First-principles data

- Al2B3N5 (Imm2): PBEsol frequency of the lowest Γ-point optical mode (negative values denote imaginary frequencies) 246.0 cm-1, directionally averaged lattice thermal conductivity κL at 300 K 102.7 W/(m K), isotropic average of the lattice thermal conductivity tensor at 300 K in the absence of isotopic disorder 106.4 W/(m K)